DFT results

1. (012)-oriented C$_{20}$H$_{22}$CdN$_8$O$_6$ surface (P$\bar{1}$), outermost layer H (out of CH), subsurface H (out of CNH), C (out of C$_2$N), H (out of CH), H, N (out of O$_2$NH), H, C (out of CH), C, H (out of CH), H, O$_2$H (out of O$_2$NH), H, C (out of CH), CN (out of C$_2$N), CN (out of CNH), CO, C, NH, C (out of CH) and CdC$_2$H$_2$, from the bulk band edges: HSE06 electron affinity (EA) 2.56 eV
2. Ag2Al2Te3S (C2), (11-1) surface, ending in AlTe over Te, from the bulk band edges: HSE06 electron affinity (EA) 3.66 eV
3. CdI2-type MgI2 (P-3m1), (10-10) surface, ending in I over Mg, from the bulk band edges: r²SCAN+rVV10 electron affinity (EA) 2.87 eV
4. SrNi(CN)4·5H2O (C2/m), (010) surface, ending in 2 H over 2 H and 2 N, from the bulk band edges: r²SCAN+rVV10 electron affinity (EA) 4.16 eV
5. PrP$_3$O$_9$ (praseodymium metaphosphate) (C222$_1$), (010) surface, outermost layer 2 O, subsurface 2 P, from the bulk band edges: r2SCAN (remark: 4f levels left out) electron affinity (EA) 4.12 eV
6. (10$\bar{1}$1)-oriented β-molybdenum disilicide surface, outermost layer Si, subsurface MoSi, from the bulk band edges: HSE06 electron affinity (EA) 3.96 eV
7. (110)-oriented Tl$_2$CdGeTe$_4$ surface (I$\bar{4}$2m), outermost layer a half-occupied layer of Tl, subsurface Te, from the bulk band edges: HSE06 electron affinity (EA) 3.64 eV
8. Rb$_6$HgSe$_4$ (rubidium mercury selenide) (P6$_3$mc), (10$\bar{1}$0) surface, outermost layer Rb, subsurface 2 Rb, from the bulk band edges: HSE06 electron affinity (EA) 1.07 eV
9. BaUTiO$_6$ (barium uranium titanium oxide) (P2$_1$/c), (001) surface, outermost layer O, subsurface TiO, from the bulk band edges: HSE06 electron affinity (EA) 3.25 eV
10. Bi$_2$InCrO$_6$ (bismuth indium chromium oxide) (P2$_1$/c), (10$\bar{1}$) surface, outermost layer 2 O, subsurface O, Bi$_2$InCr, O, 2 O and O, from the bulk band edges: HSE06 electron affinity (EA) 2.81 eV
11. Sr$_3$CuIrO$_6$ (strontium copper iridium oxide) (C2/c), (11$\bar{1}$) surface, outermost layer Sr, subsurface Sr and 2 O, from the bulk band edges: r2SCAN electron affinity (EA) 1.95 eV
12. CaY2Se2S2 (P2/m), (10-1) surface, ending in half a plane of YS2 over Se, from the bulk band edges: r²SCAN+rVV10 electron affinity (EA) 4.39 eV